{"compound": "NbMoAs2", "space_group": "P-3m1", "system": "Ge substituting for As (site 2 of 2), 1 in 16", "method": "r²SCAN", "density of states within about 0.4 eV of the Fermi level [states/eV per atom]": 0.450}